Simulation summary

1. Sc2GeS in P63/mmc, #194: WC DOS near E_F (about ±0.2 eV) 0.344 states/eV per atom
2. ScPtGa in P63/mmc, #194, lattice parameters set to TiPtGa values: PBEsol DOS near E_F (about ±0.2 eV) 0.532 states/eV per atom
3. TiAlC2 in P4/mmm, #123: HSE06 DOS near E_F (about ±0.2 eV) 0.447 states/eV per atom, mean Fermi velocity ⟨v_F⟩ 4.772 10⁵ m/s
4. ZrGaAl2 in I4/mmm, #139, at p = 5 GPa: vdW-DF3-opt1 DOS near E_F (about ±0.2 eV) 0.302 states/eV per atom, mean Fermi velocity ⟨v_F⟩ 6.751 10⁵ m/s
5. Mg2Y3Sc in P4/mmm, #123, -3% [100] uniaxial strain: HSE06 DOS near E_F (about ±0.2 eV) 0.868 states/eV per atom
6. Cd4SnS4Te in R3m, #160: PBEsol DOS near E_F (about ±0.2 eV) 0.142 states/eV per atom, G_Hill 29.15 GPa, VRH Young's modulus 77.10 GPa, C11 109.8 GPa, C12 54.00 GPa, C13 54.11 GPa
7. Ba2TaMnO6 in Fm-3m: r²SCAN+rVV10 (remark: not the ground state) DOS near E_F (about ±0.2 eV) 0.170 states/eV per atom, near-E_F spin polarization 100 %, largest atomic spin magnetic moment 3.609 Bohr magnetons
8. NiAl2 in Immm: r²SCAN-L DOS near E_F (about ±0.2 eV) 0.275 states/eV per atom, mean Fermi velocity ⟨v_F⟩ 7.340 10⁵ m/s
9. PdNiAs in P-62m, #189: optPBE-vdW DOS near E_F (about ±0.2 eV) 0.691 states/eV per atom
10. RuNi2Cu in P-6m2, #187, -2.25% [1-100] uniaxial strain, lateral dimensions fixed: HSE06 DOS near E_F (about ±0.2 eV) 0.613 states/eV per atom, mean Fermi velocity ⟨v_F⟩ 5.093 10⁵ m/s
11. Ti6Ga2C in P4/mmm, -2% uniaxial strain along [001]: HSE06 DOS near E_F (about ±0.2 eV) 0.641 states/eV per atom, strain energy E_s 3.236 meV per atom, uniaxial stress (+ tensile, − compressive) -3.429 GPa
12. W2TaVC4 in R-3m, #166: HSE06 DOS near E_F (about ±0.2 eV) 0.361 states/eV per atom
13. Ag4Al3 in Immm, #71: BEEF-vdW DOS near E_F (about ±0.2 eV) 0.275 states/eV per atom
14. WNb in P21/m, #11: HSE06 DOS near E_F (about ±0.2 eV) 0.586 states/eV per atom, mean Fermi velocity ⟨v_F⟩ 6.497 10⁵ m/s
15. orthorhombic Cu2GeSe3 in Imm2: LDA DOS near E_F (about ±0.2 eV) 0.151 states/eV per atom
16. Ti3MoRh2 in P4/mmm, on the lattice of Ti3MoCu2: SG4 DOS near E_F (about ±0.2 eV) 0.698 states/eV per atom
17. Fe2Rh in Fd-3m, #227: r²SCAN DOS near E_F (about ±0.2 eV) 1.038 states/eV per atom, near-E_F spin polarization -75.12 %, largest atomic spin magnetic moment 2.871 Bohr magnetons
18. Ta2NbSi in Ama2, #40, +1% biaxial (010) strain at constant perpendicular cell length: PBEsol DOS near E_F (about ±0.2 eV) 1.109 states/eV per atom, strain energy E_s 4.517 meV per atom, direction-averaged in-plane stress σ_ip (positive for tension) 4.315 GPa
19. AgAuTe2 in P3m1: PBEsol DOS near E_F (about ±0.2 eV) 0.686 states/eV per atom, mean Fermi velocity ⟨v_F⟩ 5.607 10⁵ m/s, G_Hill 4.73 GPa, VRH Young's modulus 13.80 GPa, C11 53.99 GPa, C12 51.27 GPa
20. Zr2Hf2CoIrSi4 in C222, #21: HSE06 DOS near E_F (about ±0.2 eV) 0.384 states/eV per atom, near-E_F spin polarization 14.89 %, largest atomic spin magnetic moment 1.810 Bohr magnetons
21. SrCuO2 in P4/mmm, #123, lattice parameters set to CaCuO2 values: PBEsol DOS near E_F (about ±0.2 eV) 0.176 states/eV per atom, mean Fermi velocity ⟨v_F⟩ 6.731 10⁵ m/s, largest atomic spin magnetic moment 0.000 Bohr magnetons
22. Pd3PtPb4 in Pm, #6, lattice parameters set to Pd3PtSn4 values: HSE12s+SOC DOS near E_F (about ±0.2 eV) 0.271 states/eV per atom
23. IrCuGaAl in Cmme, #67: vdW-DF3-opt1 DOS near E_F (about ±0.2 eV) 0.090 states/eV per atom
24. HfW2S6 in P-31m, #162: vdW-DF-C09 DOS near E_F (about ±0.2 eV) 0.454 states/eV per atom
25. hcp Cu in P63/mmc, #194: SCAN DOS near E_F (about ±0.2 eV) 0.309 states/eV per atom, mean Fermi velocity ⟨v_F⟩ 10.41 10⁵ m/s
26. ZrMoZn4 in F-43m, #216: LAK DOS near E_F (about ±0.2 eV) 0.392 states/eV per atom
27. HfTiZnIn in P4mm, #99, (001)-plane biaxial strain: -1.2%: PBEsol DOS near E_F (about ±0.2 eV) 0.916 states/eV per atom, mean Fermi velocity ⟨v_F⟩ 2.878 10⁵ m/s, strain energy E_s 2.699 meV per atom, direction-averaged in-plane stress σ_ip (positive for tension) -2.107 GPa
28. A15 Mo3Pt in Pm-3n: LDA DOS near E_F (about ±0.2 eV) 0.998 states/eV per atom
29. rock-salt NbC in Fm-3m, +3.6% shear strain between [110] and [001]: HSE06 DOS near E_F (about ±0.2 eV) 0.287 states/eV per atom, mean Fermi velocity ⟨v_F⟩ 10.13 10⁵ m/s, strain energy E_s 9.399 meV per atom, tangential stress 7.045 GPa
30. CaLiZrIn in F-43m: optB88-vdW DOS near E_F (about ±0.2 eV) 0.823 states/eV per atom, mean Fermi velocity ⟨v_F⟩ 2.243 10⁵ m/s, G_Hill 29.18 GPa, VRH Young's modulus 73.21 GPa, C11 73.11 GPa, C12 38.02 GPa
31. Mo2P3 in P-6m2, #187, +2.25% biaxial (0001) strain at constant perpendicular cell length: WC DOS near E_F (about ±0.2 eV) 0.226 states/eV per atom
32. SrCaAuGa in R3m, #160, lattice parameters set to SrCaRhGa values: optB86b-vdW DOS near E_F (about ±0.2 eV) 0.877 states/eV per atom, mean Fermi velocity ⟨v_F⟩ 3.506 10⁵ m/s